Calculations on an O atom (bonded to 1 In and 3 Ga at 1.91 to 2.33 Å) in amorphous In-Ga oxide (In:Ga = 1:5) (defect-free, quenched sample 1) with r2SCAN with semicore states (remark: such values missed their lab check; a learned potential made the glass) yield a nuclear quadrupole coupling constant C_Q of ¹⁷O of -2.00 MHz.

Calculations on the reaction Co(cyclo[C(CHCH3)CHCHCHCH])* → Co* + cyclo[C(CHCH3)CHCHCHCH]* on Co(0001) with RPBE//rev-vdW-DF2 yield an activation energy from the adsorbed reactant of 0.35 eV.

Calculations on gaseous NiF(dmamp)⁺ (doublet, cation of: (1-dimethylamino-2-methyl-2-propoxo)fluoronickel) with ωB97X-D3(BJ) yield a charge on the Ni atom from Hirshfeld population analysis (HPA) of 0.55 e, a charge on the F atom from Hirshfeld population analysis (HPA) of -0.25 e, a Hirshfeld charge on the 1-dimethylamino-2-methyl-2-propoxo ligand of 0.70 e, an integrated spin density on the Ni atom (Hirshfeld partitioning) of 0.70, an integrated spin density on the F atom (Hirshfeld partitioning) of 0.06 and a Hirshfeld spin population on the 1-dimethylamino-2-methyl-2-propoxo ligand of 0.24.

With harmonic transition-state theory on r2SCAN+rVV10//rev-vdW-DF2, we obtain for SiH2F_ad → SiH2_ad + F_ad on RhSi(011) (MnP-type, Si-terminated, axes b < a < c) (remark: the same calculation in rev-vdW-DF2 missed its lab check on barriers) a log10 of the rate constant of the forward reaction in s⁻¹ at 200 °C of 10.1, a log10 of the rate constant of the forward reaction in s⁻¹ at 300 °C of 10.6, a log10 of the rate constant of the forward reaction in s⁻¹ at 400 °C of 10.9 and a log10(k_rev/s⁻¹) at 300 °C, per site at unit coverages of 8.4.

With ωB97M-V//r2SCAN+rVV10, we obtain for the etch reaction MgCl2(s) + 2 CH3CN(g) → MgCl2(CH3CN)2(g) of solid MgCl2 (R-3m) (remark: only r2SCAN+rVV10 has a lab check's verdict) an energy change of the overall reaction per etched atom of 0.83 eV.

Calculations on bcc W asymmetric Σ27 35.4° (1 -4 1)/(-11 -4 5) grain boundary with interstitial C (site ranked 11 of 77 from the most stable by a learned potential, 0.78 solute atoms per nm²) with PBEsol + Landauer transport (remark: the same calculation in r2SCAN missed its lab check on pure metals' clean boundaries) yield an increase in resistance-area product over the clean boundary of 0.082 fΩ m², a Sharvin-corrected specific resistance of 1.45 fΩ m², an average reflection probability R for electrons incident from the (1 -4 1) grain of 58.0 %, an average reflection probability R for electrons incident from the (-11 -4 5) grain of 57.2 % and a G/A (Landauer) of 0.3981 ×10¹⁵ S/m².

With DFT (r2SCAN), we obtain for N-site-doped GaN (P63mc, [Si]/([Si]+[N]) = 6.25%, N_Si = 2.7×10²¹ cm⁻³) (periodic array of neutral dopants, at the undoped r2SCAN lattice, no spin-orbit coupling) (remark: not checked against measurements) a change in CBM energy due to doping, with the host atom cores as reference of 0.113 eV, a band-unfolding weight of the CBM state of 83 %, a projection of the CBM state onto Si of 0.9 % and an E_c(minority spin) − E_c(majority spin) of 0.021 eV.

Calculations on the reaction Mo(N(CH3)2)2* + H* → Mo(N(CH3)2)* + HN(CH3)2* on Mo(110) with harmonic transition-state theory on rev-vdW-DF2 (remark: this method missed its lab check on barriers; the saddle is only one stage's, and another may be higher; DFT didn't follow the whole path) yield a common logarithm of the rate constant of the forward reaction in s⁻¹ per site, at 200 °C and unit coverages of -6.4, a common logarithm of the rate constant of the forward reaction in s⁻¹ per site, at 300 °C and unit coverages of -2.9, a common logarithm of the rate constant of the forward reaction in s⁻¹ per site, at 400 °C and unit coverages of -0.5 and a log10(k_rev/s⁻¹) at 300 °C, per site at unit coverages of 9.2.

Calculations on 1.8 HF per nm² adsorbed on hydroxylated wurtzite ZnO(0001) with 5.6 bridging OH per nm² (1.08 nm² cell) with r2SCAN+rVV10 (remark: a rebuilt layer, which a real surface needn't reach; from a provisional projection; the polar slab has an unscreened field) yield an ICOHP_avg,before of retained O–Zn back bonds for surface O that ends up bonded to 1 added H of -1.41 eV and a mean ICOHP of the intact O–Zn back bonds after modification, for surface O bonded to 1 added H of -1.60 eV.

Calculations on CO/Al3Ti(110) (Al-terminated) with detailed balance with unit sticking on r2SCAN+rVV10//rev-vdW-DF2 (remark: the same calculation in rev-vdW-DF2 missed its lab check on binding energies) yield a log10(k_des/s⁻¹) at 200 °C of 2.6, a log10(k_des/s⁻¹) at 300 °C of 4.8 and a log10(k_des/s⁻¹) at 400 °C of 6.4.

Calculations on Al on Si's site next to Al on Si's site in diamond cubic Si (Fd-3m) (in its lowest form at each charge) with DFT (r2SCAN) yield a charge-state -1 relaxation volume, Fermi level pinned to the valence band edge of 11.1 Å^3, a defect relaxation volume in charge state -1 at E_F = E_CBM of 13.9 Å^3, a biaxial strain coefficient of the formation energy ((001) plane, tensile strain positive) in charge state -1, Fermi energy at the valence-band maximum of -85 meV/%, a dE_f/dε for uniaxial stress ∥ [110] (ε > 0 in tension, q = -1, E_F = E_VBM, min. over orientations) of -65 meV/% and a maximum strain derivative of the defect formation energy over orientations, uniaxial tension along [110], charge state -1, Fermi level at the VBM of -14 meV/%.

With harmonic transition-state theory on r2SCAN+rVV10//rev-vdW-DF2, we obtain for the reaction SiBr2I* → SiBr2* + I* on Si-terminated Mo3Si(110) (remark: the same calculation in rev-vdW-DF2 missed its lab check on barriers) a log10 of the rate constant of the forward reaction in s⁻¹ at 200 °C of 11.3, a log10 of the rate constant of the forward reaction in s⁻¹ at 300 °C of 11.5, a log10 of the rate constant of the forward reaction in s⁻¹ at 400 °C of 11.7 and a log10(k_rev/s⁻¹) at 300 °C, per site at unit coverages of 11.2.

With DFT (r2SCAN), we obtain for the antipolar Pbca polymorph of Hf0.5Zr0.5O2 co-substituted with lanthanum (3.12% of metal sites) and scandium (3.12% of metal sites) and compensated by oxygen vacancies (1.56% of oxygen sites) (stress-free, one quasi-random Hf15Zr15LaScO63 cell) (remark: not checked against measurements) a relative energy with respect to the ferroelectric Pca2_1 phase of -12.2 meV per formula unit.

With DFT (LDA), we obtain for polar orthorhombic (Pca21) HfO2 with Mg on 3.12% of the cation sites and compensating vacancies on 1.56% of the O sites ((001) film at -2% biaxial strain, one quasi-random Hf31MgO63 cell) (remark: not checked against measurements) a ⟨ε^S⟩, static relative permittivity of 19.8, a through-thickness static dielectric constant at fixed strain of 20.9, a ⟨ε_∞⟩ of 5.10, a static dielectric tensor component ε_11 at fixed strain, with 1 along the long axis a of 17.6, a strain-clamped static dielectric constant ε_bb of 20.9 and an ε_c at fixed strain (static, polar axis) of 20.9.

With PBE0-D3(BJ), we obtain for the gas-phase reaction Al(tBu)3 + HF → Al(tBu)2F + isobutane a heat of reaction at 298 K (ΔH, negative if exothermic) of -214.3 kJ mol⁻¹ and a ΔS_rxn at 298 K and 1 bar of 49 J/(mol K).

With scalar-relativistic PBE0, we obtain for an isolated neutral Kr–W atom pair (lowest electronic state found, relative to the separate atoms) (remark: not checked against measurements) an interatomic potential at 0.8 Å of 556.1 eV, an interatomic potential at 0.9 Å of 347.1 eV and an interatomic potential at 1 Å of 222.1 eV.